When gaseous MnF4 (name: manganese tetrafluoride) is calculated with PBE0-D3(BJ)//ωB97X-D3(BJ) (remark: not checked against measurements; the double hybrid and the other functionals disagree), the vertical ionization energy is 12.78 eV.

We ran ωB97M-V//ωB97X-D3(BJ) on gaseous W(OMe)4 (name: tetramethoxotungsten) (remark: not checked against measurements; far from the other functionals) and found that its vertical ionization energy is 6.93 eV.

When gaseous Ta(NtBu)Br2 (name: dibromo(tert-butylimido)tantalum) is calculated with ωB97M-V//ωB97X-D3(BJ) (remark: not checked against measurements), the vertical ionization energy is 8.01 eV, the adiabatic ionization energy is 7.63 eV and the vertical electron affinity is 1.48 eV.

When gaseous BiPh (name: phenylbismuth) is calculated with r²SCAN-D4//ωB97X-D3(BJ) (remark: not checked against measurements), the vertical ionization energy is 7.28 eV, the adiabatic ionization energy is 7.28 eV, the vertical electron affinity is 1.24 eV, the adiabatic electron affinity is 1.26 eV and the anion vertical detachment energy is 1.23 eV.

When gaseous Hf(MeCp)(NMe2)3 (name: tris(dimethylamido)(methylcyclopentadienyl)hafnium) is calculated with B2GP-PLYP-D3(BJ)//ωB97X-D3(BJ) (remark: not checked against measurements), the vertical ionization energy is 7.12 eV and the adiabatic ionization energy is 6.66 eV.

We ran ωB97M-V//ωB97X-D3(BJ) on gaseous Si(O)H (name: hydridooxosilicon) (remark: not checked against measurements) and found that its vertical ionization energy is 9.74 eV, its adiabatic ionization energy (the cation is rearranged) is 6.01 eV, its vertical electron affinity is 1.78 eV, its adiabatic electron affinity is 2.03 eV and its anion vertical detachment energy is 2.14 eV.

When gaseous GaH2(AsH3) (name: (arsine)dihydridogallium) is calculated with r²SCAN-D4//ωB97X-D3(BJ) (remark: not checked against measurements), the vertical ionization energy is 6.97 eV, the adiabatic ionization energy is 6.12 eV, the vertical electron affinity is 0.53 eV, the adiabatic electron affinity is 1.09 eV and the anion vertical detachment energy is 1.44 eV.

We ran ωB97M-V//ωB97X-D3(BJ) on gaseous OsO2Cl2 (name: dichlorodioxoosmium) (remark: not checked against measurements) and found that its vertical ionization energy is 10.23 eV, its adiabatic ionization energy is 9.90 eV, its vertical electron affinity is 2.51 eV and its adiabatic electron affinity is 2.94 eV.

We ran r²SCAN-D4//ωB97X-D3(BJ) on gaseous Nb(OMe)3 (name: trimethoxoniobium) (remark: not checked against measurements) and found that its vertical ionization energy is 5.45 eV, its adiabatic ionization energy is 5.41 eV, its adiabatic electron affinity is 0.21 eV and its anion vertical detachment energy is 0.29 eV.

When gaseous Pt(CO)3(NH3) (name: amminetricarbonylplatinum) is calculated with r²SCAN-D4//ωB97X-D3(BJ) (remark: not checked against measurements), the vertical ionization energy is 8.42 eV, the adiabatic ionization energy is 7.61 eV, the vertical electron affinity is 0.52 eV, the adiabatic electron affinity (the anion is in loosely held pieces) is 1.55 eV and the anion vertical detachment energy (the anion is in loosely held pieces) is 1.77 eV.

When gaseous AlFCl2 (name: dichlorofluoroaluminium) is calculated with PBE0-D3(BJ)//ωB97X-D3(BJ), the vertical ionization energy is 11.89 eV and the adiabatic ionization energy is 11.46 eV.

When gaseous SbH2(NEtMe) (name: (ethylmethylamido)dihydridoantimony) is calculated with PBE0-D3(BJ)//ωB97X-D3(BJ) (remark: not checked against measurements), the vertical ionization energy is 7.98 eV.

When gaseous Sc(NH2) (name: amidoscandium) is calculated with r²SCAN-D4//ωB97X-D3(BJ) (remark: not checked against measurements; not a one-electron transition, so may not be a spectrum's first strong band), the vertical ionization energy is 5.87 eV.

When gaseous TiMeCl (name: chloro(methyl)titanium) is calculated with CCSD(T)//ωB97X-D3(BJ) (remark: not checked against measurements), the vertical ionization energy is 7.64 eV and the adiabatic ionization energy is 7.35 eV.

When gaseous PHF (name: fluorohydridophosphorus) is calculated with CCSD(T)//ωB97X-D3(BJ) (remark: not checked against measurements), the vertical ionization energy is 9.46 eV, the adiabatic ionization energy is 9.33 eV, the vertical electron affinity is 0.90 eV, the adiabatic electron affinity is 1.02 eV and the anion vertical detachment energy is 1.13 eV.

When gaseous HfMeCl3 (name: trichloro(methyl)hafnium) is calculated with CCSD(T)//ωB97X-D3(BJ) (remark: not checked against measurements), the vertical ionization energy is 10.72 eV, the adiabatic ionization energy is 9.78 eV, the vertical electron affinity is 0.06 eV, the adiabatic electron affinity is 0.78 eV and the anion vertical detachment energy is 1.84 eV.

We ran PBE0-D3(BJ)//ωB97X-D3(BJ) on gaseous SiF4(PMe3) (name: tetrafluoro(trimethylphosphine)silicon) (remark: not checked against measurements) and found that its vertical ionization energy is 9.77 eV and its adiabatic ionization energy (the cation is in loosely held pieces) is 7.76 eV.

When gaseous MoF6 (name: molybdenum hexafluoride) is calculated with PBE0-D3(BJ)//ωB97X-D3(BJ) (remark: not checked against measurements), the vertical ionization energy is 14.97 eV, the adiabatic ionization energy is 13.46 eV, the vertical electron affinity is 3.49 eV, the adiabatic electron affinity is 4.00 eV and the anion vertical detachment energy is 4.45 eV.

We ran ωB97M-V//ωB97X-D3(BJ) on gaseous Ge(GeH3)Cl3 (name: trichloro(germyl)germane) and found that its vertical ionization energy is 10.57 eV.

When gaseous Cu(OH) (name: hydroxocopper) is calculated with B2GP-PLYP-D3(BJ)//ωB97X-D3(BJ) (remark: not checked against measurements), the vertical ionization energy is 9.52 eV, the adiabatic ionization energy is 9.44 eV, the vertical electron affinity is 0.93 eV, the adiabatic electron affinity is 0.94 eV and the anion vertical detachment energy is 1.03 eV.

We ran ωB97M-V//ωB97X-D3(BJ) on gaseous AlH(OH)2 (name: hydridodihydroxoaluminium) (remark: not checked against measurements) and found that its vertical ionization energy is 11.70 eV.

We ran B2GP-PLYP-D3(BJ)//ωB97X-D3(BJ) on gaseous Mo(cod)(CO)3 (name: tricarbonyl(1,5-cyclooctadiene)molybdenum) (remark: not checked against measurements) and found that its vertical ionization energy is 7.30 eV, its adiabatic ionization energy is 7.10 eV, its vertical electron affinity is 1.21 eV, its adiabatic electron affinity is 1.45 eV and its anion vertical detachment energy is 1.77 eV.

When gaseous MnOBr2 (name: dibromooxomanganese) is calculated with ωB97M-V//ωB97X-D3(BJ) (remark: not checked against measurements; spin-contaminated), the vertical ionization energy is 10.68 eV, the adiabatic electron affinity is 3.77 eV and the anion vertical detachment energy is 4.57 eV.

We ran ωB97M-V//ωB97X-D3(BJ) on gaseous GeH3(iPr) (name: isopropylgermane) (remark: not checked against measurements) and found that its vertical ionization energy is 10.02 eV and its adiabatic ionization energy is 8.96 eV.